First-principles data

When the (100) surface of β-SbO2 in C2/c (8.7 Å film) is calculated with PBEsol+D3(BJ), the WF is 5.57 eV. We ran PBE+D3(BJ) on a sheet of CuSnO2 in P4mm (3 layers) (remark: doubtful) and found that its WF is 5.07 eV.